AsGe3LaRh6 [P-6m2], Ga_Ge center, site fraction 1/9 by PBEsol → density of states N(E) averaged over approximately EF ± 0.4 eV 0.397 states/eV per atom